| Crystal | Symmetry | System | Method | d_min(Be-Be) [angstrom] |
|---|---|---|---|---|
| beryllium (01-12) | #194 | slab thickness 15.8 Å, interlayer spacing at the cut 0.44 Å, reconstruction cell 2.26 Å × 10.60 Å, Be at a depth of 1.47 Å from the outermost atom | DFT (r2SCAN) | 2.167 |